Simulation summary

Zr3Br2Cl4 (space group P3m1) / r2SCAN+rVV10 / heat of formation -1.85 eV/atom
Y2Se2S (space group Immm) / r2SCAN+rVV10 / heat of formation -2.24 eV/atom